Task: estimate the r2SCAN result for SbGaPAs (R3m) (remark: without LO-TO splitting).
Answer: highest optical phonon frequency at Γ 380 cm⁻¹

Task: estimate the PET-OMat-S+D3(BJ) (machine-learned potential) result for HgLiI3 (C2/m) (remark: without LO-TO splitting).
Answer: highest optical phonon frequency at Γ 254 cm⁻¹

Task: estimate the LDA result for AlY2Si2 (Immm).
Answer: N(E) within ~0.2 eV of EF 0.496 states/eV per atom

Q: What does DD-r2SCANH give for beta-Al2TiO5 (Cmcm) (+0.75% biaxial strain in the (100) plane)?
A: The theoretical direct band gap is 6.196 eV.

Task: estimate the PBEsol result for wurtzite ZnS (P63mc).
Answer: lowest zone-center optical phonon frequency (negative if imaginary) 69.08 cm⁻¹, directionally averaged lattice thermal conductivity κL at 300 K 41.24 W m⁻¹ K⁻¹, lattice contribution to the thermal conductivity normal to the c axis at 300 K 41.22 W m⁻¹ K⁻¹, κL,c(300 K) 41.28 W m⁻¹ K⁻¹ and mean phonon thermal conductivity κph at 300 K, excluding phonon-isotope scattering 46.98 W m⁻¹ K⁻¹
Measurements on ZnS (phase not stated) find a thermal conductivity of 0.26 W/(cm K), or 26 W/(m K) (300 K). Measurements on ZnS (wurtzite, P63mc) find a thermal conductivity of 27 W/(m K) (in the basal plane). Measurements on ZnS (zincblende, F-43m) find a thermal conductivity of 26.4 W/(m K) (273 K, mineral).

Q: What does SCAN0 give for IrLiRb2O6 (Fm-3m)?
A: The theoretical Eg is 1.90 eV.

Task: estimate the PBEsol result for Be2Ta (P6/mmm) (on the lattice of Be2Zr).
Answer: ab-plane ρ × λ 19.56 10⁻¹⁶ Ω m² and ρ0 × λ (∥ c) 7.564 10⁻¹⁶ Ω m²

Q: What does SOGGA give for CoBaAsO6 (P312) (on the lattice of BaRhAsO6)?
A: The largest single-site spin moment (m_max) is 1.228 Bohr magnetons.